r2SCAN run on V2IrO6 (C2/m) finished: formation energy per atom = -2.06 eV/atom
r2SCAN run on Zr3O (Pnna) finished: formation energy per atom = -1.49 eV/atom